Calculations on Ta3Te4 in P63/m with r²SCAN+rVV10 yield a plasma energy along the a direction of 0.63 eV, a b-axis plasma frequency of 0.63 eV, a plasma frequency along the c axis of 3.22 eV and a maximum directional plasma frequency ωp,max of 3.22 eV.